Computed values

Within DFT-HSE06, IrCuZnAl [I-4m2, #119] (at the lattice parameters of IrCuZnGa) is found to have a calculated energy band gap of 0.0 eV.
Within DFT-r2SCAN, MgCdO2 [R3m] is found to have a lowest optical-branch frequency at the BZ center (negative for an imaginary mode) of 88.35 cm⁻¹, a κ<sub>l</sub>,avg (300 K) of 24.42 W/m·K, a phonon thermal conductivity κ<sub>ph</sub> in the plane normal to c at 300 K of 29.00 W/m·K and a mean phonon thermal conductivity κ<sub>ph</sub> at 300 K, excluding phonon-isotope scattering of 26.07 W/m·K.